{"formula": "monoclinic Ge2BiSbSe5", "sg": "#8", "xc": "SevenNet-0 (machine-learned potential)", "formation enthalpy [eV atom⁻¹]": -0.26}
{"formula": "monoclinic Fr2KIBr2", "sg": "#12", "xc": "PBEsol", "arithmetic mean of the Voigt and Reuss shear moduli [GPa]": 5.34, "isotropic Young's modulus in the Voigt–Reuss–Hill (VRH) scheme [GPa]": 13.87, "maximum phonon frequency at Γ (simulation cell) [cm⁻¹]": 124.2, "ΔH_mix relative to Fr2KI3 (P-3m1) and Fr2KBr3 (P-3m1) [meV atom⁻¹]": 5.436, "VRH Poisson's ratio": 0.299, "polycrystalline longitudinal elastic wave velocity vl [km/s]": 2.026}
{"formula": "chalcopyrite ZnSnAs2", "sg": "I-42d", "case": "+1% biaxial strain in the (001) plane", "xc": "LDA", "lowest q = 0 optical phonon frequency ν_opt (minus sign if imaginary) [cm⁻¹]": 63.87}
{"formula": "CsCl-type CoGa", "case": "external pressure of 6 GPa", "xc": "r2SCAN", "B0 [GPa]": 229}
{"formula": "tetragonal Sc2Rh4ZnGa", "sg": "#123", "xc": "PBEsol", "room-temperature resistivity [μΩ·cm]": 10.2}
{"formula": "Ti3MoIr2", "sg": "Cmmm", "case": "-1% biaxial strain in the (001) plane", "xc": "OFR2", "DOS near EF (about ±0.2 eV) [states/eV per atom]": 0.436, "energy difference ΔE with respect to the unstrained lattice [meV atom⁻¹]": 3.179, "average in-plane stress (tensile positive) [GPa]": -3.260}
{"formula": "tetragonal TaIr4Al5", "sg": "#123", "xc": "r²SCAN+rVV10", "remark": "doubtful: it includes the strain energy of another functional's geometry", "formation enthalpy [eV atom⁻¹]": -0.90}
{"formula": "tetragonal Na2MnSnS4", "sg": "#82", "case": "+3% biaxial strain parallel to (001)", "xc": "LDA", "maximum spin magnetic moment on a single atom [μ_B]": 4.067}